Calculated properties

1. cyclo[CH(SiCl2)CHCHCHCH] adsorbed on Si-terminated C49-TiSi2(021) (axes a < c < b): rev-vdW-DF2 shortest Si–Ti bond length between adsorbate and surface 2.68 Å, nearest-neighbour distance from adsorbate Si to surface Si 2.74 Å, shortest C–Si bond length between adsorbate and surface 2.01 Å, adsorbate Cl–Si bond length 2.12 Å, adsorbate Si–C bond length 1.92 Å, maximum C-C bond length within the adsorbate 1.54 Å